DFT results

ZnP2I in No. 14 | r²SCAN | volume: 25.9 Å³/atom
CaV4O8 in Cm | r2SCAN+U | formation energy: -2.60 eV/atom
Sc18Cs2S21 in No. 189 | r2SCAN+rVV10 | density: 3.52 g/cm³ | energy above competing phases: 36 meV/atom | cohesive energy: 5.58 eV/atom | states at Fermi level: 0.39 per eV per atom
Hg3MgS4 in No. 215 | r2SCAN+rVV10 | net magnetic moment: 0.00 μB/atom
La4N2F in No. 166 | GGA-PBEsol | formation energy: -1.62 eV/atom
Be3PbO4 in No. 40, Vac_{O}[0] | r²SCAN | change of the net moment by a vacancy: 0.00 μB
chalcostibite copper antimony disulfide in No. 62 | r2SCAN+D4 | net magnetic moment: 0.00 μB/atom
GaBeMgF7 in No. 198 | HSE06 | calculated least direct gap: 8.89 eV | density: 2.69 g/cm³ | energy above competing phases: 33 meV/atom
W42Tc6Si11 in P4mm | r²SCAN | formation energy: -0.13 eV/atom
Sn3Pb7Au3Pt7Zr4Sc3Th3 in No. 156 | r2SCAN+rVV10 | shear modulus: 41 GPa | Young's modulus: 109 GPa
ZnFe2O4 in P21/m | r2SCAN+U | calculated least direct gap: 2.87 eV; vs observed: ZnFe2O4 (spinel, Fd-3m): smallest direct gap 2.3 eV (optical)
BaMg3Sb3 in P63/mmc | r²SCAN | net magnetic moment: 0.00 μB/atom